compound  space group  system  theory  result
Bi₂O₂Se  I4/mmm  shear strain of +3% between the [001] and [110] directions  PBE0  calculated smallest direct gap 2.850 eV; energy relative to the unstrained cell 0.626 meV/atom; shear stress 0.387 GPa
CuInAl3GaO8  R3m  -  DFT-HSE06  calculated smallest direct gap 1.461 eV